rVV10 gives PbGe2SeTe2 (space group P3m1) an average volume per atom of 29.9 A^3/atom.

GGA-PBEsol gives Ni7PdSi4 (space group I-42m, #121) an elastic stiffness c33 of 215.7 GPa, an elastic stiffness c44 of 79.94 GPa, a VRH Poisson's ratio of 0.363, a longitudinal acoustic velocity (polycrystalline average) of 6.105 km/s, a transverse elastic wave velocity in the polycrystal of 2.834 km/s and a Debye temperature from elastic constants of 409.7 K.

r2SCAN+rVV10 gives K2CaCdBi2 (space group P-4m2, #115) (at the lattice parameters of K2CaCdSb2) a theoretical lowest direct bandgap of 0.580 eV.

RPA@r2SCAN gives CoB (space group Pnma, #62) a formation energy per atom of -0.24 eV atom⁻¹.